Computed values

r²SCAN+U+rVV10 predicts that nickel trichloride (P312) has an ab-plane hole mass of 4.8 m_0.